Compound; Space group; Case; Method; Calculated lowest direct band-gap energy E_dir [eV]
Na₂InGaSe₄; I4̄; (100) surface, thickness t = 6.7 Å; HSE06; 2.242
Mg₂AgGaS₄; I4̄2m; (100) surface, thickness t = 14.2 Å; LDA; 1.488
CsClF2; C2/m; (010) surface, 12.1 Å film; HISS+SOC; 6.274
SrGaAlSe4; P4/nbm; -; HSE06; 3.053